Calculated properties

According to DLPNO-CCSD(T)/CBS//B3LYP-D4 plus ωB97M-V/SMD solvation, the aqueous cleavage of the Si-H bond of SiF3-H by HF with H3O⁺ (3 further explicit waters, etchant at 1 mol/L, its parts already together, associative path) (remark: this method missed its lab check) has a free energy of activation ΔG$_{act}$ (25 °C, max. rise from reactants or any prior minimum) of 81.9 kJ mol⁻¹ and a log10(k$_{Eyring}$/s⁻¹) per bond at 25 °C with 1 mol/L pre-associated etchant of -1.6.
At the ωB97M-V/C-PCM//B3LYP-D4 level, the oxidative reaction of H$_2$O$_2$ with the Ge–H bond of Ge(SiH$_3$)(OH)$_2$–H (a molecular model of SiGe) in aqueous medium (3 additional explicit water molecules, 1 M etchant, single-step oxidation, alternative to the lowest pathway found) (remark: this method missed its lab check; probably too high, as this functional overestimates saddles with a long O-O bond; ωB97M-V's barriers for Ge and SiGe are far above those from measured etch rates) shows a free energy of activation ΔG$_{act}$ (25 °C, max. rise from reactants or any prior minimum) of 159.2 kJ mol⁻¹.
At the LC-ωPBE-D3(BJ)/SMD//B3LYP-D4 level, the oxidation of the Si-Si bond in the SiGe cluster model SiF$_3$-Si(GeH$_3$)$_3$ by aqueous H$_2$O$_2$ (with 3 extra water molecules treated explicitly, 1 mol L⁻¹ etchant, oxidation via a multistep mechanism) (remark: this method missed its lab check) shows a free energy of activation ΔG$_{act}$ (25 °C, max. rise from reactants or any prior minimum) of 87.7 kJ mol⁻¹ and a log10 of the reaction rate per bond in 1/s from the Eyring equation at 25 °C with 1 M etchant of -2.6.
According to ωB97M-V/C-PCM//B3LYP-D4, cleavage of the Si-N bond of Si(NHSiH$_3$)$_2$F-NHSiH$_3$, a cluster model of Si3N4, by ethanoic acid in aqueous solution (3 additional explicit water molecules, 1 M etchant, associative mechanism) (remark: this method missed its lab check; ωB97M-V's Si-N barriers are far below those from measured etch rates) has a free energy of activation ΔG$_{act}$ (25 °C, max. rise from reactants or any prior minimum) of 61.9 kJ mol⁻¹ and a log10 of the reaction rate per bond in 1/s from the Eyring equation at 25 °C with 1 M etchant of 2.0.